{"compound": "tetragonal Cs3HgI5", "space_group": "I4/mcm", "method": "PBE", "calculated band gap [eV]": 2.1}
{"compound": "chalcopyrite InLiTe2", "method": "HSEsol", "calculated band gap [eV]": 2.3, "measured": "band gap 1.5 eV (tetragonal, direct)"}
{"compound": "trigonal Cu2MgS2", "space_group": "P-3m1", "method": "DD-r2SCANH with spin-orbit coupling", "calculated band gap [eV]": 2.3}
{"compound": "cubic ordered RbI0.25Br0.75", "space_group": "Im-3m", "method": "rev-vdW-DF2", "calculated band gap [eV]": 3.8}
{"compound": "tetragonal O3U", "space_group": "P4/mbm", "system": "non-spin-polarized", "method": "r2SCAN", "calculated band gap [eV]": 2.1, "measured": "O3U (phase not stated): band gap 2.3 eV"}
{"compound": "tetragonal N2Na2Ti", "space_group": "P4/nmm", "method": "HSE06", "calculated band gap [eV]": 2.2}
{"compound": "tetragonal Al2O7SrY2", "space_group": "I4/mmm", "method": "r2SCAN", "calculated band gap [eV]": 4.5}
{"compound": "monoclinic H2MnO4Sn", "space_group": "Pc", "method": "HSE06", "calculated band gap [eV]": 2.6}
{"compound": "monoclinic InSe", "space_group": "C2/m", "method": "HSE06", "calculated band gap [eV]": 1.3, "measured": "InSe (phase not stated): band gap 1.26 eV (bulk)"}
{"compound": "NaNi4P2", "space_group": "P42/mnm", "method": "r2SCAN+rVV10", "calculated band gap [eV]": 0.0}
{"compound": "monoclinic CoCrF6", "space_group": "P21/c", "method": "r2SCAN+U", "calculated band gap [eV]": 1.1}
{"compound": "cubic perovskite CsCdF3", "space_group": "Pm-3m", "method": "r2SCAN0", "calculated band gap [eV]": 6.7}
{"compound": "triclinic KLuP2S6", "space_group": "P-1", "method": "HSE06", "calculated band gap [eV]": 3.5}
{"compound": "YCl3", "space_group": "P63/m", "method": "r2SCAN+D4", "calculated band gap [eV]": 4.5}
{"compound": "tetragonal Ac2Ge4MgZn3", "space_group": "P-4m2", "method": "r2SCAN+rVV10", "calculated band gap [eV]": 0.0}
{"compound": "monoclinic Ag2CuRb3Sb2", "space_group": "C2/m", "method": "r2SCAN", "calculated band gap [eV]": 1.5}
{"compound": "BaMgSn", "space_group": "P4/nmm", "method": "HSE06", "calculated band gap [eV]": 0.0}
{"compound": "triclinic BrCl5Pt3", "space_group": "P1", "method": "HSE06", "calculated band gap [eV]": 2.2}
{"compound": "orthorhombic Cl3CsI2Th", "space_group": "Imma", "method": "HSE06", "calculated band gap [eV]": 4.2}
{"compound": "ThTiGeO6", "space_group": "Cm", "method": "PBEsol", "calculated band gap [eV]": 3.3}
{"compound": "monoclinic Mn2NaO4", "space_group": "P21", "method": "r2SCAN+U", "calculated band gap [eV]": 1.1}
{"compound": "SrP2O6", "space_group": "Fdd2", "method": "HSE06", "calculated band gap [eV]": 7.4, "measured": "SrP2O6 (amorphous): optical gap 6.8 eV (VUV transmission edge)"}
{"compound": "trigonal Ba2O4Si", "space_group": "P-3m1", "method": "HSE06", "calculated band gap [eV]": 5.5}
{"compound": "monoclinic B2Fe3Mg3O10", "space_group": "P2/m", "method": "r2SCAN", "calculated band gap [eV]": 0.0}